First-principles data

Ag4Zn2Si2SeSTe6 [P1], with the lattice vectors of Ag4Cd2Si2SeSTe6
functional: DFT-HSE06
calculated band-gap energy: 0.7 eV

Pb4SnSTe4 [I4/mmm], uniaxial strain ε = -2.4% along [001]
functional: DFT-PBEsol
remark: doubtful: the gap is so narrow that the bands may be crossed or inverted
calculated band-gap energy: 0.1 eV

Al5PAs2Sb2 [I-4m2]
functional: DFT-HSE06
calculated band-gap energy: 1.5 eV

Fe2Ni3Ge [P-3m1]
functional: DFT (LDA)
calculated band-gap energy: 0.0 eV

Ga3Al3P2Sb4 [Cm]
functional: DFT-HSE06
calculated band-gap energy: 0.7 eV

Ca4N2HBr [R-3m]
functional: DFT-HSE06
calculated band-gap energy: 3.2 eV

Gd2CN2O2 [P-3m1]
functional: DSH
calculated band-gap energy: 5.8 eV

Co2CrGaO6 [R3], (0001) biaxial strain, ε∥ = +1.6%, ε⊥ = 0
functional: HSE03
calculated band-gap energy: 2.5 eV